Simulation summary

Formula & Space group & System & Method & Remark & Result \\
\hline
hydrogenated amorphous silicon carbonitride (SiCN:H) with 39% H (modelled as Si36N22C28H54) & - & reaction Si-H + CH3OH → Si-OCH3 + H2 of one molecule with one Si-H bond, at one 1.49 Å bond picked for a low product, with the attacked Si bonded to 1 H, 1 N and 2 C, and the leaving H to 1 Si & r²SCAN+rVV10 & this method missed its lab check on reaction energies; the glass is a bond-switching model & free energy of reaction (each gas at 1 bar, with the by-product removed to the gas, 25 °C) -1.28 eV; free energy of reaction (each gas at 1 bar, with the by-product removed to the gas, 400 °C) -1.16 eV; free energy of reaction (each gas at 1 bar, with the by-product removed to the gas, 900 °C) -1.06 eV \\
W-doped InGaZnO$_4$ (R3m, 11.1% of In sites substituted, 1.4×10²¹ cm⁻³) & - & ordered uncharged dopants of point symmetry m, crystal with separate gallium and zinc layers, r2SCAN-optimized lattice of the undoped material, spin-orbit effects ignored & HSE06 on r²SCAN geometries & not checked against measurements; one dopant per cell can't show mixed charge states; dopant states pin the Fermi level, so the carrier count is an estimate & number of free electrons per dopant 0.16 \\
the gas-phase reaction WOF → WF + O & - & - & PBE0-D3(BJ) & not checked against measurements & reaction enthalpy at 298 K 722.6 kJ/mol; reaction entropy at 298 K and 1 bar 119 J/(mol K) \\
amorphous GaZnO_x (Ga/Zn = 2/1) & - & Ga atom (bonded to 4 O and 1 H; to 4 O without the defect; 1.87 Å from the defect) at an O vacancy holding two H (charge 0; as two H on metals; the missing O was bonded to 3 Ga; nearest metals Ga at 1.6 Å, Ga at 2.2 Å, Ga at 3.1 Å, Zn at 3.2 Å and Ga at 3.3 Å) & LAK on r²SCAN geometries & such values missed their lab check; a learned potential made the glass; the sign means little, as η is near 1 & quadrupole coupling C_Q of ⁷¹Ga -26.6 MHz \\
Al6 adsorbed on single-layer 1T-PtSe$_2$ & - & most stable horizontal arrangement & r²SCAN+rVV10 & - & shortest Al-Al distance within the cluster 2.53 Å; shortest distance to a surface Se atom 2.51 Å; net Hirshfeld spin moment on the cluster 0.0 μB; adhesion energy against the free cluster frozen in this shape (positive if bound) 5.74 eV \\
LuSi & Cmcm & r2SCAN structure, axes c < a < b & PBEsol + Boltzmann transport with a constant mean free path & the same calculation in r2SCAN missed its lab check; so anisotropic that a polycrystal's value can lie far from the mean & ordinary weak-field Hall coefficient at 295 K (negative if electron-like) (field along a) 0.228 ×10⁻¹⁰ m³/C; ordinary weak-field Hall coefficient at 295 K (negative if electron-like) (field along b) 0.212 ×10⁻¹⁰ m³/C; ordinary weak-field Hall coefficient at 295 K (negative if electron-like) (field along c) 0.271 ×10⁻¹⁰ m³/C; ordinary weak-field Hall coefficient at 295 K (negative if electron-like) (averaged over directions) 0.237 ×10⁻¹⁰ m³/C \\
N at the Cu(111)/N-terminated TiN(111) coincidence interface & - & one solute atom per 0.66 nm², with TiN strained -2.4% and -2.4% to fit a 4:3 surface-cell match at 30° rotation & RPBE & not checked against measurements; an idealized interface, with no sites tried inside the TiN & segregation energy from an interstitial site in bulk Cu (negative if bound) (most stable site) -0.11 eV \\
reaction CH$_3$CF$_2$(g) + e⁻ → CH$_3$CF⁺(g) + F(g) + 2e⁻ & - & parent molecule: 1,1-difluoroethyl radical & CCSD(T)//ωB97X-D3(BJ) & not checked against measurements & thermochemical threshold energy at 0 K 13.62 eV \\
gas-phase DEA pathway of GeF(OH)$_3$ with GeF(OH)$_2$⁻ as the ionic fragment and OH as the neutral fragment & - & - & CCSD(T)//ωB97X-D3(BJ) & not checked against measurements & thermochemical threshold energy at 0 K 1.69 eV \\
Ru (0001), bare & - & reaction HfCl4 → HfCl3* + Cl* at a full inhibitor layer of pyridine (bound by pyridine → pyridine*; 2.5 per nm²), less one molecule per cell,, A = 1.57 nm², P = 10 Pa & transition-state theory on optB88-vdW//r²SCAN+rVV10 & not checked against measurements; an unconfirmed saddle; the inhibitors move aside, over an unknown barrier; the product can fall back, so it assumes a further step that takes 1 s; with estimated vibrations & log10 of the net rate per site in s⁻¹, ignoring competing reactions (150 °C) 0.2; log10 of the net rate per site in s⁻¹, ignoring competing reactions (250 °C) 0.3; log10 of the net rate per site in s⁻¹, ignoring competing reactions (350 °C) 0.3 \\
an extra H atom in amorphous Ti37Al27C36 & - & mean over cells, most stable site half filled in equilibrium with ideal H2 gas & RPBE on rescaled r²SCAN geometries & not checked against measurements; a learned potential made the glass & log10 of the gas pressure in bar (25 °C) -1.5; log10 of the gas pressure in bar (100 °C) 0.2; log10 of the gas pressure in bar (400 °C) 3.2 \\
N solute at the Σ9(114)[1$\bar{1}$0] STGB in fcc Cu & - & area per solute atom of 1.08 nm² & DFT-r2SCAN & not checked against measurements; the fracture surfaces are metastable & free-surface segregation energy from an interstitial site in bulk Cu (negative if bound) (solute at its most stable site on either fracture surface) -1.60 eV \\